| formula | functional | remark | result |
|---|---|---|---|
| ScSi on AlGaAs2(110) | r2SCAN with HSE06 band edges | this method failed a lab check: a barrier's change between two contacts on one III–V crystal; this method failed a lab check: a barrier's change between two nitrides or other such compounds on Si or Ge | n-type SBH 0.59 eV; p-type SBH 1.15 eV |
| trigonal BaMg2As2 (0001) on top of orthorhombic La3TaO7 (110) | r2SCAN+rVV10 | - | interface separation energy 1.48 J/m2; shortest interatomic distance across the interface 1.92 Å; interface dipole 2.34 eV |
| orthorhombic Nb2B3 (010) on top of monoclinic BiScO3 (010) | r2SCAN+rVV10 | this method failed a lab check: work of separation | interface separation energy 3.21 J/m2 |
| Au3Ta/amorphous HfO2 | r2SCAN meta-GGA | a learned potential made the glass | vacuum WF of the gate electrode with the dielectric removed 4.643 eV; ideal work of separation with unrelaxed surfaces 1.084 J/m2 |
| K/AlP (110) interface | r2SCAN with HSE06 band edges | this method failed a lab check: a barrier's change between two contacts on one III–V crystal; this method failed a lab check: a barrier's change between two nitrides or other such compounds on Si or Ge | n-type SBH 0.41 eV; p-type SBH 1.85 eV |
| trigonal HfS2 (0001) on top of tetragonal Cu2CdSnTe4 (001) | r2SCAN+rVV10 | - | interface separation energy 0.29 J/m2; shortest interatomic distance across the interface 2.31 Å; interface dipole 0.45 eV |
| cubic BaMoO3 (100) on tetragonal Ba2SnO4 (001) | r2SCAN+rVV10 with HSE06 band edges | this method failed a lab check: a barrier's change between two metals on one substrate | n-type SBH 0.75 eV; p-type SBH 3.67 eV |
| tetragonal MgGeP2 (001) deposited on orthorhombic CaZrO3 (010) | r2SCAN+rVV10 with HSE06 band edges | - | hole barrier from MgGeP2 into CaZrO3 3.48 eV; electron barrier from CaZrO3 into MgGeP2 -0.07 eV |